Computed values

bare tungsten(110), bis(ethylcyclopentadienyl)ruthenium adsorbed on a full inhibitor layer of butanethiol (bound by BuSH → C4H9* + S* + ½ H2; 2.7 per nm²), 1.48 nm² supercell; r²SCAN+rVV10 (remark: not checked against measurements); molecular adsorption energy (negative if bound) -0.92 eV
bare C54-TiSi2(001), dicarbonyl(cyclopentadienyl)(ethyl)ruthenium adsorbed, 1.57 nm² cell; rev-vdW-DF2//r²SCAN+rVV10 (remark: not checked against measurements; includes a rearrangement of the surface; the adsorbed molecule has a nearly broken bond; the slab has a lower form); molecular adsorption energy (negative if bound) -2.55 eV
amorphous SiO₂ surface bearing 4.1 OH groups per nm², tricarbonyl(cycloheptatriene)molybdenum adsorbed on a full inhibitor layer of acetic acid (bound by AcOH + OH* → C2H3O2* + H2O; 3.4 per nm²), less one molecule per cell,, 1.45 nm² supercell; optB88-vdW//r²SCAN+rVV10 (remark: not checked against measurements; one patch of a glass that a learned potential made; the slab has a lower form); molecular adsorption energy (negative if bound) -1.00 eV
Cu2O(100) with 5.6 bridging OH per nm² (a model of copper's native oxide), bis(ethylcyclopentadienyl)ruthenium adsorbed on a full inhibitor layer of butanethiol (bound by BuSH + OH* → C4H9S* + H2O; 5.6 per nm²), 1.43 nm² cell; r²SCAN+rVV10 (remark: not checked against measurements; crowded by its periodic images); molecular adsorption energy (negative if bound) -0.52 eV
bare platinum(111), tricarbonyl(trimethylenemethane)ruthenium adsorbed on a full inhibitor layer of bis(dimethylamino)dimethylsilane (bound by SiMe2(NMe2)2 → SiC6H17N2* + ½ H2; 1.2 per nm²), less one molecule per cell,, 1.67 nm² supercell; rev-vdW-DF2//r²SCAN+rVV10 (remark: not checked against measurements); molecular adsorption energy (negative if bound) -3.35 eV
amorphous Al₂O₃ surface bearing 7.2 OH groups per nm², HfCl4 adsorbed on a full inhibitor layer of (dimethylamino)trimethylsilane (bound by SiMe3(NMe2) + H* → SiC3H9* + C2H7N; 2.7 per nm²), 1.11 nm² supercell; HSE06-D3(BJ)//r²SCAN+rVV10 (remark: not checked against measurements; one patch of a glass that a learned potential made; the slab has a lower form); molecular adsorption energy (negative if bound) -0.93 eV
bare molybdenum(110), MoO2Cl2 adsorbed on a full inhibitor layer of isopropanol (bound by iPrOH → C3H7O* + ½ H2; 3.9 per nm²), less one molecule per cell,, 1.54 nm² supercell; r²SCAN+rVV10 (remark: not checked against measurements; the inhibitors move aside, over an unknown barrier); molecular adsorption energy (negative if bound) -4.54 eV
NH₂/NH-terminated amorphous Si₃N₄ (4.3 NH₂/nm², 4.3 NH/nm²), MoO2Cl2 adsorbed on a full inhibitor layer of pivalic acid (bound by tBuCOOH + NH2* → C5H9O2* + NH3; 3.4 per nm²), less one molecule per cell,, 1.16 nm² supercell; optB88-vdW//r²SCAN+rVV10 (remark: not checked against measurements; one patch of a glass that a learned potential made; the slab has a lower form); molecular adsorption energy (negative if bound) -1.11 eV
AlN(0001) with three NH₂ and one NH₃ per four surface Al atoms, acetylacetone (enol) adsorbed, 1.00 nm² supercell; r²SCAN+rVV10 (remark: not checked against measurements; the polar slab has an unscreened field); molecular adsorption energy (negative if bound) -0.62 eV
bare ruthenium(101̄0), HfCl4 adsorbed, 0.92 nm² supercell; RPBE//r²SCAN+rVV10 (remark: not checked against measurements; its electronic state is in doubt; r2SCAN+rVV10's magnetism here may be an artefact); molecular adsorption energy (negative if bound) -2.03 eV
bare Cu(111), HfI4 adsorbed on a full inhibitor layer of butanethiol (bound by BuSH → C4H9S* + ½ H2; 6.1 per nm²), 1.48 nm² cell; rev-vdW-DF2//r²SCAN+rVV10 (remark: not checked against measurements); molecular adsorption energy (negative if bound) -0.38 eV
amorphous TiO₂ surface bearing 4.1 OH groups per nm², HfCl4 adsorbed on a full inhibitor layer of 3-hexyne (bound by hexyne + H* → C6H11*; 2.7 per nm²), less one molecule per cell,, 1.46 nm² supercell; HSE06-D3(BJ)//r²SCAN+rVV10 (remark: not checked against measurements; one patch of a glass that a learned potential made); molecular adsorption energy (negative if bound) -2.42 eV
clean amorphous HfO₂, butanethiol adsorbed, 1.19 nm² supercell; r²SCAN+rVV10 (remark: one patch of a glass that a learned potential made); molecular adsorption energy (negative if bound) -1.70 eV
bare NiAl(110), HfCl4 adsorbed on a full inhibitor layer of aniline (bound by aniline → C6H6N* + ½ H2; 4.3 per nm²), 0.92 nm² cell; optB88-vdW//r²SCAN+rVV10 (remark: not checked against measurements); molecular adsorption energy (negative if bound) -0.50 eV
hydroxylated m-ZrO₂(1̄11) with 4.5 bridging OH/nm², bis(cyclopentadienyl)dihydridomolybdenum adsorbed, 1.33 nm² supercell; ωB97M-V//r²SCAN+rVV10 (remark: not checked against measurements; includes a rearrangement of the surface); molecular adsorption energy (negative if bound) -1.12 eV
bare TiN(100), bis(ethylcyclopentadienyl)ruthenium adsorbed on a full inhibitor layer of 1-hexyne (bound by BuCCH → C6H9* + ½ H2; 5.6 per nm²), 1.78 nm² cell; rev-vdW-DF2//r²SCAN+rVV10 (remark: not checked against measurements); molecular adsorption energy (negative if bound) -0.49 eV
amorphous Ta₂O₅ surface bearing 4.7 OH groups per nm², HfCl4 adsorbed on a full inhibitor layer of aniline (bound by aniline + OH* → C6H6N* + H2O; 3.9 per nm²), less one molecule per cell,, 1.27 nm² supercell; ωB97M-V//r²SCAN+rVV10 (remark: not checked against measurements; one patch of a glass that a learned potential made; the slab has a lower form); molecular adsorption energy (negative if bound) -1.31 eV
bare Ir(111), MoCl5 adsorbed, 1.02 nm² cell; RPBE//r²SCAN+rVV10 (remark: not checked against measurements); molecular adsorption energy (negative if bound) -1.26 eV
Si(110) covered by a monolayer of hydrogen (one atom bound to each uppermost Si), GeH4 adsorbed, 1.25 nm² supercell; HSE06-D3(BJ)//r²SCAN+rVV10 (remark: not checked against measurements); molecular adsorption energy (negative if bound) -0.22 eV
amorphous WO₃ with 4.1 × 10¹⁴ OH/cm² (model of W native oxide), bis(ethylcyclopentadienyl)ruthenium adsorbed on a full inhibitor layer of bis(dimethylamino)dimethylsilane (bound by SiMe2(NMe2)2 + 2 H* → SiC4H13N* + C2H7N; 2.0 per nm²), 1.46 nm² supercell; HSE06-D3(BJ)//r²SCAN+rVV10 (remark: not checked against measurements; one patch of a glass that a learned potential made); molecular adsorption energy (negative if bound) -0.88 eV
amorphous InGaZnO4 with 6.9 OH per nm², HfCl4 adsorbed on a full inhibitor layer of butanethiol (bound by BuSH + OH* → C4H9S* + H2O; 5.2 per nm²), less one molecule per cell,, 1.16 nm² cell; optB88-vdW//r²SCAN+rVV10 (remark: not checked against measurements; includes a rearrangement of the surface; one patch of a glass that a learned potential made; the slab has a lower form); molecular adsorption energy (negative if bound) -0.96 eV